r2SCAN run on F_i point defect near the interface of a-HfO2 on a-InGaZn4O7, d = 0.4 Å from interface 2 into a-InGaZn4O7, bonding: 2 Hf (q = +1), 1 Hf (q = -1) (remark: one site in one model; a metastable level in HSE06; the glass itself may hold the carrier; includes a wider rearrangement of the stack; the defect moves or rebonds away from this site; not converged with the cell's size; its depth differs with its charge; the same calculation in HSE06 missed its lab check) finished: E_t − E_v (0/-1), a-InGaZn4O7 = 0.24 eV